Computed values

With r²SCAN+rVV10, we obtain for BF3 adsorbed on the Ir(111)(2×2)-O surface with O in fcc hollows at 1/4 ML (non-dissociative adsorption, θ = 0.98 nm⁻²) (remark: a bond of the surface opens) a shortest F_ads–Ir_surf bond distance of 2.13 Å, a shortest B_ads–O_surf bond distance of 1.50 Å and a largest change in B-F bond length on adsorption of 0.213 Å.